Computed values

## SrRhPF (P4/nmm), substitutional In on the Rh site, 1 in 8
vdW-DF3-opt1 results
N(E) within ~0.4 eV of EF: 0.376 states/eV per atom

## Y9In3N2 (P-3m1)
SCAN+rVV10 results
N(E) within ~0.4 eV of EF: 0.703 states/eV per atom